Computed values

At the HSE06 level, Fe on Zr's site in PbZrO3 [Pbam] shows a distance from the Fe atom to its nearest neighbour, O (charge +4) of 1.73 Å, a displacement of the Fe atom from the lattice site (charge +4) of 0.09 Å, a distance from the Fe atom to its nearest neighbour, O (charge +3) of 1.76 Å, a displacement of the Fe atom from the lattice site (charge +3) of 0.09 Å, a distance from the Fe atom to its nearest neighbour, O (charge -1) of 1.93 Å and a displacement of the Fe atom from the lattice site (charge -1) of 0.09 Å.

At the r2SCAN level, the Fe interstitial in ferroelectric orthorhombic HfO₂ (remark: this charge state isn't settled) shows a distance from the Fe atom to its nearest neighbour, O (charge 0) of 1.89 Å.